Task: estimate the DFT-r2SCAN result for a (100) slab of rock-salt vanadium monohydride.
Answer: WF 3.99 eV

Q: What does DFT-r2SCAN give for MnAl2Sn in #129?
A: The V/N is 17.3 Å³ per atom.